Calculated properties

Formula, Space group, System, Theory, Remark, Result
tetragonal MoPt3Cu2(101) surface, "P4/mmm, no. 123", 8.0 Å film, optB88-vdW, -, E_vac − EF 5.24 eV
tetragonal CaAg2Ga2, "I4/mmm, no. 139", "Cd(Ga), 1 in 18", r2SCAN+SOC, doubtful: it includes the strain energy of another functional's geometry, energy of substitution 0.49 eV
rhombohedral Pt4As7N, "R3, no. 146", -, r2SCAN, -, calculated bandgap energy 0.00 eV
rhombohedral Ti2PS2, "R-3m, no. 166", "free-standing 2D crystal, 2 layers", LDA, -, E_vac − EF 5.82 eV
NaMnCl3, R-3, -, PBEsol, -, largest atomic spin magnetic moment 4.426 μB
orthorhombic RbPS3, "Immm, no. 71", "Sb(P), 1 in 8", HSE06, doubtful: it includes the strain energy of another functional's geometry, energy of substitution 1.33 eV
Y4SnTe4, C2/m, "(010) surface, 8.6 Å film", HSE06, -, "calculated direct gap Eg,dir 0.805 eV"
CdHgO2, R-3m, "(11-20) surface, 5.2 Å film", SOGGA, -, E_vac − E_VBM 5.24 eV
tetragonal YPd5Al, "P4/mmm, no. 123", "Ni(Pd) (12-fold site), 1 in 20", optPBE-vdW, doubtful: it includes the strain energy of another functional's geometry, energy of substitution 0.99 eV
tetragonal Mg3Cd3Zn2Se8, "P-4, no. 81", "Hg(Cd) (site 2 of 2), 1 in 6", MS1, doubtful: it includes the strain energy of another functional's geometry, energy of substitution 0.82 eV
tetragonal SnGe3, "I-42d, no. 122", "Ga(Sn), 1 in 8", r2SCAN+SOC, -, average DOS within approximately ±0.4 eV of the Fermi level 0.126 states/eV per atom
orthorhombic Ga4AlAs5(100) surface, "Imm2, no. 44", 8.1 Å film, PBEsol, -, E_vac − E_VBM 5.07 eV
PbCdSn2Se4, C2/m, -, r2SCAN, -, Debye temperature from elastic wave velocities 205.5 K
Zn2GaPN4, Pmn21, -, r2SCAN+D3(BJ)-ATM, -, hole effective mass (harmonic mean over directions) 1.077 m₀; maximum zone-centre vibrational frequency of the computational cell 920.8 cm⁻¹
monoclinic Cs2NaLi3As2, "Pm, no. 6", "Sr(Na), 1 in 4", HSE06, "doubtful: the moment doesn't fit the electron count, so bands are partly filled on this k-mesh", calculated maximum bandgap in the neighbourhood of the Fermi energy 0.571 eV; calculated occupied-unoccupied gap 0.000 eV; total magnetic moment per cell 0.750 μB; largest atomic spin magnetic moment 0.052 μB
Sc2PTe2, R-3m, "sheet, 3 layers", r2SCAN+D3(BJ), -, average DOS within approximately ±0.2 eV of the Fermi level 0.464 states/eV per atom
SrAg2Al3, P6/mmm, -, r2SCAN+SOC, -, average DOS within approximately ±0.4 eV of the Fermi level 0.262 states/eV per atom
tetragonal GdTi7C8, "P4/mmm, no. 123", far pair, PBEsol, -, closest separation of the Gd atom pair 4.372 Å
monoclinic H2Cu3O2F4, "P21/c, no. 14", "S(O), 1 in 8", MN15, not the ground state; doubtful, calculated maximum bandgap in the neighbourhood of the Fermi energy 4.904 eV; calculated occupied-unoccupied gap 4.904 eV; total magnetic moment per cell 10 μB; largest atomic spin magnetic moment 0.786 μB
monoclinic Cr3CoTe8, "C2/m, no. 12", "free-standing 2D crystal, 1 layer", rVV10, -, cleavage energy 0.58 J m⁻²
orthorhombic In3Al2As4Sb(100) surface, "Imm2, no. 44", 8.5 Å film, WC, -, E_vac − E_CBM 3.88 eV
monoclinic Ge9Si7, "Cm, no. 8", "neutral V(Si) (site 1 of 7), 48-atom cell", HSE06, -, calculated maximum bandgap in the neighbourhood of the Fermi energy 0.395 eV; calculated occupied-unoccupied gap 0.000 eV
tetragonal MnGaGe, "P4/nmm, no. 129", "Cu(Ge), 1 in 8", PET-OMat-S (machine-learned potential), -, energy of substitution 0.39 eV
tetragonal ScNi2Ge3(001) surface, "I4/mmm, no. 139", 11.9 Å film, r2SCAN, -, average DOS within approximately ±0.2 eV of the Fermi level 0.677 states/eV per atom